Calculated properties

| Crystal | Space group | Case | Theory | Result |
|---|---|---|---|---|
| PaSb2 | P4/nmm | (100) surface, 6.4 Å film | DFT (r2SCAN) | average distance from each atom to its closest neighbor 3.045 Å; film thickness measured between the outermost atomic centers 4.503 Å; separation of the closest pair of atoms 2.982 Å |
| BiSbSTe2 | R3m | 2D sheet, 2 layers | PBE+D3(BJ) | average distance from each atom to its closest neighbor 2.929 Å; thickness d from the bottommost to the topmost atom 16.94 Å; mean layer spacing 9.731 Å |
| FeCo(100) | C2/m | 16.9 Å film | DFT (PBE) | average distance from each atom to its closest neighbor 2.422 Å; film thickness measured between the outermost atomic centers 15.55 Å; separation of the closest pair of atoms 2.375 Å |
| Al3CuPt(11-20) | P3m1 | 4.2 Å film | DFT (PBE) | average distance from each atom to its closest neighbor 2.523 Å; film thickness measured between the outermost atomic centers 2.221 Å; separation of the closest pair of atoms 2.506 Å |
| ReMoS4 | Pm | 2D sheet, 2 layers | PBE+D3(BJ) | average distance from each atom to its closest neighbor 2.386 Å; thickness d from the bottommost to the topmost atom 9.317 Å; mean layer spacing 6.026 Å |
| GaInAsBi(11-20) | R3m | 8.9 Å film | DFT (PBE) | average distance from each atom to its closest neighbor 2.602 Å; film thickness measured between the outermost atomic centers 7.553 Å; separation of the closest pair of atoms 2.459 Å |
| NbTaMgO6(100) | P-42_1m | 7.1 Å film | DFT (PBEsol) | average distance from each atom to its closest neighbor 1.909 Å; film thickness measured between the outermost atomic centers 6.807 Å; separation of the closest pair of atoms 1.796 Å |
| NiZrHfP(010) | P2_1/m | 7.2 Å film | DFT (PBE) | average distance from each atom to its closest neighbor 2.451 Å; film thickness measured between the outermost atomic centers 5.626 Å; separation of the closest pair of atoms 2.310 Å |
| WMoSi4 | Cmme | (110) surface, 3.9 Å film | DFT (PBE) | average distance from each atom to its closest neighbor 2.400 Å; film thickness measured between the outermost atomic centers 3.826 Å; separation of the closest pair of atoms 2.342 Å |
| molybdenum(111) | - | 9.9 Å film | DFT (PBEsol) | average distance from each atom to its closest neighbor 2.567 Å; film thickness measured between the outermost atomic centers 8.522 Å; separation of the closest pair of atoms 2.446 Å |
| ditungsten boride(101) | I4/mcm | 3.6 Å film | DFT (PBE) | average distance from each atom to its closest neighbor 2.173 Å; film thickness measured between the outermost atomic centers 2.119 Å; separation of the closest pair of atoms 1.951 Å |
| Ni2LaSi(11-20) | R-3m | 6.0 Å film | DFT (PBEsol) | average distance from each atom to its closest neighbor 2.425 Å; film thickness measured between the outermost atomic centers 4.183 Å; separation of the closest pair of atoms 2.267 Å |